Computed values

DFT-r2SCAN gives cadmium at the silicon position in tetragonal SiAl7 [P4/mmm, #123] (site fraction 1/8) a density of states within about 0.4 eV of the Fermi energy of 0.377 states/eV per atom.